Simulation summary

Within LAK on r2SCAN geometries, GaAlAs2 (P-4m2) with Cd on 6.25% of the Ga sites (6.8×10²⁰ cm⁻³) (ordered alloy, periodic array of neutral dopants, at the undoped r2SCAN lattice, no spin-orbit coupling) (remark: not checked against measurements) is found to have a conduction valley offset ΔEΓ from the band edge (undoped host) of 0.143 eV, a shift of the Γ-point conduction band valley relative to EC after doping of 0.043 eV, an EC at 0.94 of ΓM minus E_CBM (undoped host) of 0.248 eV and a doping-induced change in the separation from the CB minimum of the conduction valley at 0.94 along Γ→M of 0.010 eV.
GaAlAs₂ (P-4m2) at a substitutional Se doping level of 1.4×10²¹/cm³ (6.25% of As positions) (ordered alloy, periodic array of neutral dopants, at the undoped r2SCAN lattice, no spin-orbit coupling) was studied in LAK on r2SCAN geometries (remark: not checked against measurements), where its conduction valley offset ΔEΓ from the band edge (undoped host) equals 0.142 eV, its shift of the Γ-point conduction band valley relative to EC after doping equals -0.071 eV, its EC at 0.94 of ΓM minus E_CBM (undoped host) equals 0.247 eV and its doping-induced change in the separation from the CB minimum of the conduction valley at 0.94 along Γ→M equals 0.040 eV.
Within r2SCAN meta-GGA, GaAlAs2 (P-4m2) with Zn on 6.25% of the Ga sites (6.8×10²⁰ cm⁻³) (ordered alloy, periodic array of neutral dopants, at the undoped r2SCAN lattice, no spin-orbit coupling) (remark: not checked against measurements) is found to have a conduction valley offset ΔEΓ from the band edge (undoped host) of 0.074 eV, a shift of the Γ-point conduction band valley relative to EC after doping of 0.011 eV, an EC at 0.94 of ΓM minus E_CBM (undoped host) of 0.304 eV and a doping-induced change in the separation from the CB minimum of the conduction valley at 0.94 along Γ→M of -0.009 eV.
germanium (space group Fd-3m) with a substitutional magnesium concentration of 1.4×10²¹ atoms/cm³ (3.12 at.%) (periodic array of neutral dopants, at the undoped r2SCAN lattice, no spin-orbit coupling, conduction band edge taken at L) was studied in TASK on r2SCAN geometries (remark: not checked against measurements), where its conduction valley offset ΔEΓ from the band edge (undoped host) equals -0.077 eV, its shift of the Γ-point conduction band valley relative to EC after doping equals 0.057 eV, its conduction valley offset ΔEΔ from the band edge at k/kX = 0.81 in the undoped crystal equals 0.439 eV and its doping-induced shift of the conduction band valley at 0.81 of the way from Γ to X relative to the band edge equals -0.022 eV.